Calculated properties

Crystal & Space group & Case & Method & Result \\
\hline
orthorhombic Hf₃P₂Se₂S & Amm2 & - & PBE & longest distance from Se to its first shell of neighbours 2.629 Å \\
Ge2Sb2Se2Te3 & Cm & +1.5% biaxial strain in the (100) plane & PBEsol & longest distance from Se to its first shell of neighbours 3.324 Å; strain normal to the (100) plane -0.396 % \\
triclinic ordered Sn₀.₅Si₀.₂₅Ge₀.₂₅Se₂ & P1̄ & at p = 2 GPa & PBEsol & longest distance from Se to its first shell of neighbours 2.973 Å; change in volume -3.927 % \\
monoclinic MoSeTe & Pm & +1% [001] uniaxial strain & rev-vdW-DF2 & longest distance from Se to its first shell of neighbours 2.562 Å; mean transverse strain -0.064 % \\
Sr3CaSe4 & Cmmm & -2.4% biaxial strain in the (001) plane & PBE & longest distance from Se to its first shell of neighbours 3.148 Å; strain normal to the (001) plane 1.635 % \\
monoclinic Cd₅HgSe₆ & Cm & +1.2% [100] uniaxial strain & PBEsol & longest distance from Se to its first shell of neighbours 2.665 Å; mean transverse strain -0.439 % \\
monoclinic ordered Mg₀.₃₇₅Zn₀.₆₂₅S₀.₅Se₀.₅ & Pm & +0.75% [010] uniaxial strain & PBEsol & longest distance from Se to its first shell of neighbours 2.555 Å; mean transverse strain -0.237 % \\
orthorhombic BaAg₂TiSe₄ & I222 & -2% isotropic strain within the (001) plane & PBEsol & longest distance from Se to its first shell of neighbours 2.523 Å; strain normal to the (001) plane 2.344 % \\
orthorhombic ordered ZnS₀.₂Se₀.₆Te₀.₂ & Imm2 & -1.6% isotropic strain within the (001) plane & PBE & longest distance from Se to its first shell of neighbours 2.478 Å; strain normal to the (001) plane 1.797 % \\
orthorhombic elemental selenium (Se) & Pmma & +2.4% isotropic strain within the (100) plane & PBEsol & longest distance from Se to its first shell of neighbours 2.942 Å; strain normal to the (100) plane -2.874 % \\
monoclinic Ti₃Se₂O₄ & C2 & +3% isotropic strain within the (001) plane & PBE & longest distance from Se to its first shell of neighbours 2.436 Å; strain normal to the (001) plane -3.279 % \\
CdSeO3 & Pnma & - & PBEsol & longest distance from Se to its first shell of neighbours 1.740 Å \\
Mo3ReS5Se3 & Pm & +1.5% biaxial strain in the (001) plane & PBE+D3(BJ) & longest distance from Se to its first shell of neighbours 2.548 Å; strain normal to the (001) plane -0.708 % \\
Cd4S2SeTe & Cm & -2% biaxial strain in the (001) plane & r2SCAN & longest distance from Se to its first shell of neighbours 2.686 Å; strain normal to the (001) plane 2.346 % \\
monoclinic ordered In₀.₁₂₅Ga₀.₈₇₅Se₀.₅S₀.₅ & Cm & +2% [010] uniaxial strain & PBE+D3(BJ) & longest distance from Se to its first shell of neighbours 2.614 Å; mean transverse strain -0.453 % \\
orthorhombic NbW₂MoSe₈ & Pmm2 & -1.5% [001] uniaxial strain & PBE+D3(BJ) & longest distance from Se to its first shell of neighbours 2.572 Å; mean transverse strain 0.283 % \\